a (100)-oriented NbTc$_{4}$Ti$_{3}$ surface (space group I4/mmm) was studied in r2SCAN, where its work function Φ equals 4.48 eV.

a (10$\bar{1}$0)-oriented InN$_{3}$Zr$_{4}$ surface (space group P6$_{3}$/mmc) was studied in r2SCAN, where its work function Φ equals 3.11 eV.